First-principles data

harmonic transition-state theory on rev-vdW-DF2 run on the reaction Mo(C6H6)(CO)3* → Mo(cyclo[CCHCHCHCHCH])(CO)3* + H* on Mo(110) precovered with 11.4 O per nm², 1.75 nm² cell (remark: this method missed its lab check on clean surfaces' barriers; the layer has a lower arrangement that the search missed; the layer rearranges into a higher form than its reference, and a lower one may exist) finished: log10 of the reverse reaction rate per site in s⁻¹ at unit coverages and 300 °C = 0.8, log10 of the reactive sticking coefficient at 300 °C, neglecting site blocking by the layer = -5.8
r2SCAN+rVV10 run on wurtzite AlN co-doped with Zn (16.7% of cation sites) and Hf (16.7% of cation sites), (0001) film, equibiaxial strain 0%, one SQS realization, cell contents Al32Zn8Hf8N48 (remark: this method missed its lab check) finished: electromechanical coupling coefficient k_t² = 12.8 %